When BiScSe (P4/nmm) is calculated with r2SCAN+rVV10, the calculated E_g (with SOC) is 0.00 eV.
We ran r2SCAN on Ba2In15Sn2 (R-3m) and found that its calculated E_g (with SOC) is 0.00 eV.